First-principles data

crystal  case  functional  remark  isotropic ⁸⁹Y hyperfine coupling a [MHz]  axial ⁸⁹Y hyperfine coupling b (A∥ = a + 2b) [MHz]
cubic Y2O3  silicon-vacancy pair (Si_Y–Vac_O), charge 0, spin 1/2, on the Y site with 6 O at a mean 2.28 Å, about C1 symmetry, nucleus: Y with 5 O at 2.17 to 2.33 Å, 3.95 Å from the atom with the most spin  DD-PBE0 on HSE06 geometries  this charge is never the stable one; the isotropic part lacks core polarization  -19.5  -2.17